First-principles data

RPBE run on Ru impurity at the Sigma 11 (113) symmetric tilt boundary about [1-10] in fcc Rh, Γ = 1/0.84 atoms/nm² (remark: the same calculation in r2SCAN missed its lab check) finished: segregation energy from a substitutional site in bulk Rh (negative if bound) (most stable site) = -0.01 eV
r2SCAN+rVV10//rev-vdW-DF2 run on PF3 adsorbed on Si-terminated tetragonal MoSi2(112) (remark: the same calculation in rev-vdW-DF2 missed its lab check on binding energies) finished: harmonic free energy of adsorption at 10 Pa (200 °C) = 0.70 eV, harmonic free energy of adsorption at 10 Pa (300 °C) = 0.96 eV, harmonic free energy of adsorption at 10 Pa (400 °C) = 1.21 eV
r2SCAN run on a-In–Ga–Zn–O with cation ratio In:Ga:Zn = 2:1:1, O atom (bonded to 3 Ga; 2.75 Å from the defect) at an O vacancy (charge +2; the missing O was bonded to 1 In, 2 Ga and 1 Zn; nearest metals Ga at 2.1 Å, Ga at 2.2 Å, In at 2.7 Å, Ga at 3.0 Å and Zn at 3.1 Å) (remark: not checked against measurements; a learned potential made the glass; includes a lasting rearrangement of the glass; without the cell's charged background, about 0.2 eV higher per unit of positive charge; with the core hole its sign may differ) finished: initial-state O 1s binding-energy shift (relative to its element's mean in the defect-free film) = 0.63 eV, initial-state O 1s binding-energy shift (relative to the same atom without the defect) = 0.24 eV
HSE06 on r2SCAN geometries run on non-crystalline InGaZnO4 formed by cooling at 270 kelvin per picosecond, Zn atom (bonded to 4 O; 3.09 Å from the defect) at interstitial H (charge -1; as H on metal; nearest metals Ga at 1.7 Å, In at 2.3 Å, Ga at 2.5 Å, Ga at 2.6 Å and Zn at 3.1 Å) (remark: such values missed their lab check; a learned potential made the glass; usually not the lowest form at this charge) finished: quadrupole coupling C_Q of ⁶⁷Zn = 29.6 MHz
DD-RSH-CAM run on 4H-CSi in P6_3mc, #186, Ca at the C position, Wyckoff 2b site, 4-fold coordinated by Si, mean neighbour distance 1.88 Å (remark: a further charge may be stable; a charge may not be stable) finished: lowest stable charge = -2 e
rev-vdW-DF2 run on BuPO3H2 adsorbed on TiN(111), with a full layer of O in the places of the next N, coverage 0.68 per nm², reacted: split into C4H10PO3 (on Ti) and H (on O), 1 O-H bond opened (remark: not checked against measurements; an idealized termination; other products may be lower) finished: reactive adsorption energy from the gas (negative if exothermic) = -1.89 eV
harmonic transition-state theory on RPBE//rev-vdW-DF2 run on Br-transfer step from adsorbed Al(CH3)Br to the W(110) surface, Al(CH3)Br* → Al(CH3)* + Br* (remark: a bond is so stretched that an adsorbate may be little more than its pieces) finished: log10 of the forward rate constant in s⁻¹ (200 °C) = 12.4, log10 of the forward rate constant in s⁻¹ (300 °C) = 12.4, log10 of the forward rate constant in s⁻¹ (400 °C) = 12.4
r2SCAN run on a-In–Ga–Zn–O with cation ratio In:Ga:Zn = 3:2:1, In atom (bonded to 6 O at 2.11 to 2.57 Å), defect-free quenched configuration #2 (remark: such values missed their lab check, which had only other elements; a learned potential made the glass) finished: quadrupole coupling C_Q of ¹¹⁵In = 283 MHz, field-gradient asymmetry η = 0.11
rev-vdW-DF2 run on reaction NiCp(NO)(g) + 2 Al(CH3)3(g) → NiAl(s) + Al(CH3)2Cp(g) + HCN(g) + CO(g) + 3/2 H2(g) + 2 CH4(g) (remark: this method missed its lab check, putting depositions too far uphill) finished: electronic reaction energy = -1.52 eV, reaction free energy with each gas at 1 bar (200 °C) = -3.69 eV, reaction free energy with each gas at 1 bar (300 °C) = -4.07 eV, reaction free energy with each gas at 1 bar (400 °C) = -4.46 eV
B2GP-PLYP-D3(BJ)//ωB97X-D3(BJ) run on gaseous Ru(Me-amd)2, name: bis(N,N'-dimethylacetamidinato)ruthenium (remark: not checked against measurements; spin-contaminated; an electronic state is unsure; more diffuse functions might bind the anion more) finished: anion vertical detachment energy = -0.41 eV
PBE0-D3(BJ)/SMD//B3LYP-D4 run on aqueous cleavage of the Sn-O bond of Sn(CH3)(OH)2-OSn(OH)2CH3 (a cluster model of a tin-oxo resist) by H2PO4⁻, plus 3 explicit H2O, etchant conc. 1 M, route beginning with attachment of the incoming group to the metal (remark: this method missed its lab check; in ωB97M-V/SMD it lies below a neighboring minimum, so is no barrier from that side; includes the metal's uptake of water; the metal may hold too few waters; forms with a further bridge, which can be much lower, were left out) finished: Gibbs energy of the second transition state relative to the separated reactants (H transfer, 25 °C) = -37.0 kJ/mol
HSE06-D3(BJ)//r2SCAN+rVV10 run on fluorinated anatase TiO2(001), with 4.7 terminal F per nm², etch step *TiF + *O + HF(g) + H2O(g) → *TiF-F + *O-H + H2O(g) (HF splitting its H-F bond over TiF and O, with H2O as the proton's relay), surface area of 1.28 nm² per cell (remark: not checked against measurements; a barrierless path may exist; a higher saddle may lie on the way; the saddle covers only a later part of the step; the saddle covers only part of the step) finished: reverse barrier (from the adsorbed products) = 0.45 eV
r2SCAN on r2SCAN+rVV10 geometries run on bulk non-polar orthorhombic (Pbcn) Hf0.5Zr0.5O2 (remark: not checked against measurements) finished: energy relative to the bulk monoclinic (P21/c) phase = 107.5 meV per cation
transition-state theory on rev-vdW-DF2//r2SCAN+rVV10 run on amorphous Al2O3 with a surface OH concentration of 7.2 per nm², reaction O-H* + HfCl4 → O-HfCl3* + HCl (first ligand exchange), A = 1.11 nm² per surface cell (remark: r2SCAN+rVV10 missed its lab check on barriers; one patch of a glass that a learned potential made; other bonds change too; the products lie above the transition state; the saddle may be that of another motion) finished: log10 of the rate constant of crossing the barrier in s⁻¹ (from the adsorbed state, 100 °C) = 4.9, log10 of the rate constant of crossing the barrier in s⁻¹ (from the adsorbed state, 200 °C) = 7.0, log10 of the rate constant of crossing the barrier in s⁻¹ (from the adsorbed state, 300 °C) = 8.4, log10 of the rate constant of crossing the barrier in s⁻¹ (from the adsorbed state, 400 °C) = 9.3
B3LYP-D4/C-PCM run on second transition state for hydrolysis of the Ga–P bond in the GaP cluster model Ga(OH)2(H2O)-PH2 in water, 6 further explicit waters, in pure water, hydrolysis; at this point: Ga-P breaks finished: Ga-P distance (bond to the leaving group) = 3.161 Å, magnitude of the imaginary frequency = 38 cm-1
LAK on r2SCAN geometries run on amorphous In-Ga-Zn oxide (In:Ga:Zn = 3:1:2), In atom (bonded to 5 O; 3.98 Å from the defect) at interstitial H (charge -1; as a hydroxyl; nearest metals In at 2.4 Å, In at 2.5 Å, Ga at 2.6 Å, Zn at 2.7 Å and Zn at 2.8 Å) (remark: such values missed their lab check, which had only other elements; a learned potential made the glass; metals trap two of the electrons, and in HSE06 such forms are almost never as stable as charge +1; the sign means little, as η is near 1) finished: quadrupole coupling C_Q of ¹¹⁵In = 148 MHz
transition-state theory on optB88-vdW//r2SCAN+rVV10 run on bare Co(0001) surface, reaction BuPO3H2 → C4H10O3P* + H* (by C-H scission; BuPO3H2 = butylphosphonic acid), at a gas pressure of 10 Pa, in a 1.47 nm² simulation cell (remark: r2SCAN+rVV10 missed its lab check on sticking probabilities; with estimated vibrations) finished: log10 of the rate constant of the reaction from the adsorbed state in s⁻¹ (250 °C) = 5.0
r2SCAN+rVV10//rev-vdW-DF2 run on reaction dmap* → CH3N(CH3)CH2C(CH3)O* + H* on Ni(111), dmap: 1-dimethylamino-2-propoxide (remark: not checked against measurements) finished: reaction energy (each species adsorbed separately) = 0.29 eV
PBEsol run on InP, Bi at the P position, neutral charge state finished: on-site force constant of Bi (in any direction) = 9.4 eV/Å²
PBE0-D3(BJ)//ωB97X-D3(BJ) run on the gas-phase dissociative electron attachment e⁻ + SiH2(NH2) → SiH(NH2)⁻ + H (remark: not checked against measurements) finished: thermochemical threshold energy at 0 K = 2.19 eV
PBEsol run on N interstitial in an Pt(111)-electroded amorphous HfO2 stack, N = 9.9×10¹³ cm⁻², 0.9 Å from the electrode's outermost plane at interface 1 (remark: one site in one model; only its sign was checked against measurements) finished: shift of the electron barrier (positive if the effective work function rises) = 0.00 eV
ωB97X-D3(BJ) run on gas-phase abstraction Ru(cymene)(chd) + OH → Ru(cyclo[C(C(CH3)2)CHCHC(CH3)CHCH])(chd) + H2O, chd: 1,3-cyclohexadiene, cymene: p-cymene finished: C-H distance (reacting bond in the first reactant) = 1.10 Å, C-H Mayer bond order (reacting bond in the first reactant) = 0.92, Hirshfeld charge on the Ru in the first reactant = 0.32 e, Hirshfeld charge on the C at the reaction site in the first reactant = -0.03 e
r2SCAN+rVV10 run on polar orthorhombic ZrO2 (space group Pca2_1) with 6.25% of the cations replaced by Al and 3.12% by W, 0 GPa, Zr29Al2WO64 quasirandom supercell, single configuration finished: effective coordination number of O = 3.1, mean bond length of O = 2.106 Å
rev-vdW-DF2 on r2SCAN+rVV10 geometries run on one Hf atom on a free-standing trigonal-prismatic (1H) MoSe2 monolayer lacking one Se atom in the upper face and the Se atom directly beneath it (remark: not checked against measurements; leaving the opening costs more) finished: barrier to pass through the sheet from where it lands = 2.21 eV